Calculated properties

## 2H-SiC (space group P6_3mc), (10-10) facet, 13.3-Å-thick slab passivated with hydrogen
WC results
remark: doubtful: it includes the strain energy of another functional's geometry
surface formation energy with respect to the bulk and H2 molecules: 0.024 J m⁻²

## diamond-cubic Ge (space group Fd-3m), (311) facet, 3.5-Å-thick slab passivated with hydrogen
PET-OMat-S (machine-learned potential) results
surface formation energy with respect to the bulk and H2 molecules: 0.367 J m⁻²

## zinc-blende SiGe, (110) facet, 5.9-Å-thick slab passivated with hydrogen
GGA-PBE results
surface formation energy with respect to the bulk and H2 molecules: 0.229 J m⁻²

## SnGe (space group P3m1), (11-20) facet, 6.5-Å-thick slab passivated with hydrogen
PET-MAD-S 1.6 (machine-learned potential) results
surface formation energy with respect to the bulk and H2 molecules: 0.431 J m⁻²

## diamond cubic Si (space group Fd-3m), (001) facet, 6.8-Å-thick slab passivated with hydrogen
PET-OMat-S (machine-learned potential) results
surface formation energy with respect to the bulk and H2 molecules: 0.381 J m⁻²

## alpha-Sn, (111) facet, 3.8-Å-thick slab passivated with hydrogen
r²SCAN results
surface formation energy with respect to the bulk and H2 molecules: 0.371 J m⁻²

## SnSi3 (space group P3m1), (11-20) facet, 6.1-Å-thick slab passivated with hydrogen
GGA-PBE results
remark: doubtful: the reference from which the result counts may be unsound
surface formation energy with respect to the bulk and H2 molecules: 0.112 J m⁻²